Calculations on a surface O atom (bonded to H and Hf, and to Hf of the adsorbate; 0.8 Å above the adsorbate-free surface's top heavy atom) beside the adsorbed product of the step O-H* + (O)2Hf(NEtMe)2* → (O)3Hf(NEtMe)* + HNEtMe (earlier: Hf(NEtMe)4 binds at O-H and loses NEtMe as HNEtMe, then the grafted group loses NEtMe as HNEtMe to another O-H) on hydroxylated monoclinic HfO2(001), with 7.6 bridging OH per nm² (coverage 0.95 per nm²) with HSE06 ΔSCF on r2SCAN+rVV10 geometries (remark: its lab check passed, but had no case like this; the product may have lower forms) yield an O 1s core ionization energy (relative to the vacuum level of the surface with no adsorbate, calibrated using one experimental peak) of 537.07 eV and a ΔE_B(O 1s) relative to the substrate line of 1.75 eV.
Calculations on the band of the bend of OH bonded to two Al (the 3rd highest in wavenumber of 4 such; 4 modes per cell) at the reacting site after the step O-H* + MoCl5 → O-MoCl4* + HCl on hydroxylated alpha-Al2O3 (0001) carrying 15.3 × 10¹⁴ bridging OH/cm² (supercell cross-section 1.4 nm²) with r2SCAN+rVV10 (remark: not checked against measurements; the product may have lower forms) yield an absolute IR intensity A per cell (E-field perpendicular to the surface) of 81 km/mol.
Calculations on the gas-phase reaction RhClI2 + HI → RhI3 + HCl with ωB97X-D3(BJ) yield a Rh-I distance (new bond, first product) of 2.45 Å, a Mayer's bond order for the new rhodium-iodine bond in the first-listed product of 1.22, a first product's Hirshfeld charge on rhodium of 0.24 e, a H-Cl distance (new bond, second product) of 1.28 Å and a Mayer bond order of the new H-Cl bond in the second product of 0.99.
Calculations on an O atom (bonded to 3 Ga; 2.72 Å from the defect) at an O vacancy (charge 0; the missing O was bonded to 2 Ga; nearest metals Ga at 1.4 Å, Ga at 1.6 Å, Ga at 2.7 Å, Ga at 3.6 Å and Ga at 3.6 Å) in a-Ga2O3 with HSE06 on r2SCAN geometries (remark: such values missed their lab check; a learned potential made the glass) yield an oxygen-17 quadrupolar coupling C_Q of 4.22 MHz.
Calculations on gaseous Zn(NH2)2 (name: diamidozinc) with G0W0@ωB97X-D3(BJ)//ωB97X-D3(BJ) (remark: not checked against measurements) yield an ionization energy of occupied level 2, counted from the highest, degenerate levels grouped of 12.5 eV, an ionization energy of occupied level 3, counted from the highest, degenerate levels grouped of 13.0 eV, an ionization energy of occupied level 4, counted from the highest, degenerate levels grouped of 15.5 eV, an ionization energy of occupied level 5, counted from the highest, degenerate levels grouped of 17.1 eV, an ionization energy of occupied level 6, counted from the highest, degenerate levels grouped of 17.3 eV and an ionization energy of occupied level 7, counted from the highest, degenerate levels grouped of 25.7 eV.
With LAK on r2SCAN geometries, we obtain for the O atom (of those within 4 Å) whose 1s level changes most at interstitial H (charge -1) in a-InGaO (In:Ga = 2:1) (remark: such values missed their lab check; a learned potential made the glass; some sites aren't minima in HSE06; some sites include a lasting rearrangement of the glass; most sites probably have a lower form) an average absolute ¹⁷O quadrupole coupling constant C_Q for 32 sites of 3.68 MHz, a min abs(C_Q) of ¹⁷O over 32 sites of 1.59 MHz, a ¹⁷O C_Q magnitude (max of 32 sites) of 6.33 MHz, a 1σ variation over 32 sites in the unsigned ¹⁷O NMR quadrupolar coupling C_Q of 1.31 MHz, a ¹⁷O C_Q magnitude (mean of the 10 sites with 2 In and 1 Ga neighbors) of 4.38 MHz and a ¹⁷O C_Q magnitude (mean of the 3 sites with 2 In and 2 Ga neighbors) of 2.22 MHz.
Calculations on iron incorporated on the zirconium sublattice in rhombohedral TiZrPb2O6 in R3m with r2SCAN with HSE06 band edges (remark: a further charge may be stable; this method missed its lab check) yield a highest stable charge state of 1 e and a lowest charge state that is stable of -2 e.
With rev-vdW-DF2, we obtain for Al(N(CH3)2) adsorbed on Al/Ru-terminated RuAl(110) a minimum bond length from adsorbed-species aluminum to surface ruthenium of 2.47 Å, a d_min(Al_ads-Al_surf) of 2.84 Å, a r(Al–N) within the adsorbate of 1.79 Å and a r(C–N) within the adsorbate of 1.45 Å.
With transition-state theory on HSE06-D3(BJ)//r2SCAN+rVV10, we obtain for the reaction O-Co(iPr-amd)* + HCOOH → O-Co(O2CH)* + HiPr-amd (co-reactant's ligand exchange; following O-H* + Co(iPr-amd)2 → O-Co(iPr-amd)* + HiPr-amd; the grafted Co is bonded to one O and one OH of the surface; iPr-amd = N,N'-diisopropylacetamidinato) on low-cristobalite SiO2(101) with 4.9 single silanol groups per square nanometre (periodic surface cell, 1.63 nm²) (remark: r2SCAN+rVV10 missed its lab check on barriers; a lower path may exist; the products lie above the transition state; the reference surface isn't in its lowest form; the reference surface relaxed to a lower form) a log10 of the surface reaction rate constant in s⁻¹, starting from the adsorbed state, at 100 °C of 10.6, a log10 of the surface reaction rate constant in s⁻¹, starting from the adsorbed state, at 200 °C of 11.1, a log10 of the surface reaction rate constant in s⁻¹, starting from the adsorbed state, at 300 °C of 11.5 and a log10 of the surface reaction rate constant in s⁻¹, starting from the adsorbed state, at 400 °C of 11.7.
With r2SCAN with semicore states, we obtain for an O atom (bonded to 1 Ga and 2 Zn at 1.83 to 2.00 Å) in a-GaZnO (Ga:Zn = 1:5) (defect-free quenched configuration #4) (remark: such values missed their lab check; a learned potential made the glass) an oxygen-17 quadrupolar coupling C_Q of 4.09 MHz.
Calculations on Br at the Σ3 (111)[1-10] symmetric tilt grain boundary of bcc Mo (area per solute atom of 0.69 nm²) with DFT-r2SCAN (remark: only its sign was checked against measurements) yield a Rice-Wang embrittlement energy per solute atom, signed negative for embrittlers and positive for cohesion enhancers, solute not redistributed after cleavage of -4.64 eV and a ΔW_sep (solute at its as-cleaved surface site) of -1.08 J/m².
Calculations on planar-constrained hexagonal h-AlN with 8.33% of the cations replaced by Li and 8.33% by V (stress-free, Al40Li4V4N48 SQS supercell, one configuration) with DFT (LDA) (remark: not checked against measurements) yield a cell length a of 3.281 Å and a c-axis lattice parameter of 4.126 Å.
Calculations on a free-standing (211) film of 5 cation layers cut from antipolar orthorhombic (Pbca) Hf0.5Zr0.5O2 (indexed on a 10.0 × 5.2 × 5.1 Å cell, Hf and Zr in alternate planes, with 4 × (O replaced by NH) on each face per 90 Å² cell) with r2SCAN on r2SCAN+rVV10 geometries (remark: not checked against measurements) yield a γ_surf (mean of both faces, relative to the crystal and free NH3 and H2O at 0 K) of 2.08 J/m², an E_form referenced to monoclinic P21/c bulk and free molecular NH3 and H2O at 0 K of 626.0 meV per cation, a polymorph energy of the bulk from which the slab was cut, measured from the monoclinic (P21/c) bulk of 40.9 meV per cation and a formation energy per NH replacing one O of the pristine slab, using NH3 and producing H2O (negative if favorable) of 1.086 eV.
With PBEsol with a finer k-mesh on r2SCAN+rVV10 geometries, we obtain for a shorted Ru(0001)/t-ZrO2(100) (P42/nmc)/Ru(0001) capacitor (8 cation planes thick, clamped to the polar phase's lattice, pseudocubic indices, fourfold axis in the plane along the polar phase's long axis, hcp Ru strained to fit the film, abrupt single-domain model) (remark: the same calculation in HSE06 missed its lab check; the electrode is strained by up to 5.5%; the film's middle turned polar) a mean electron SBH of the two contacts of 1.27 eV and an E_F − E_VBM (mean of both interfaces) of 2.56 eV.
With r2SCAN+rVV10, we obtain for one Ar atom in Ta3N5 (amorphous) (deepest energy well in a single cell, centered 2.13 Å from the closest atom of the undisturbed matrix, with a closest contact of 2.63 Å between Ar and N) (remark: not checked against measurements; a learned potential made the glass) an insertion energy (from the gas phase, negative when bound) of 1.40 eV and a vibrational zero-point contribution to the solution energy E_sol of 0.03 eV.
With RPBE on r2SCAN geometries, we obtain for gallium impurity atoms dissolved in cubic ZrN in Fm-3m (Δμ_i ≤ 0 and vacancy E_f ≥ 0 as the only bounds on the rich limits, no limits from other compounds) (remark: not checked against measurements) an activation energy for interstitial diffusion at equilibrium under Zr-rich conditions, referenced to the most stable site of 7.43 eV and an activation energy for interstitial diffusion at equilibrium under N-rich conditions, referenced to the most stable site of 8.76 eV.